| crystal | system | functional | remark | result |
|---|---|---|---|---|
| H-terminated Si(110) (apart from the reaction site) | band of the Si-H stretch of SiH bonded to Si (one mode per cell) at the reacting site after the step SiH2CH3* → SiH* + CH4(g) (at two bonded surface atoms (Si-SiH2CH3 and Si-H)), 1.3 nm² surface cell | rev-vdW-DF2 | the product may have lower forms | harmonic wavenumber 1939 cm^-1 |
| Ru-doped Σ27(115)[1-10] STGB in fcc Cu | 1 solute atom per 1.00 nm² | DFT-r2SCAN | not checked against measurements | FS segregation energy with the solute in its most stable site on either fracture surface, substitutional site in bulk Cu as zero (negative = bound) 0.01 eV |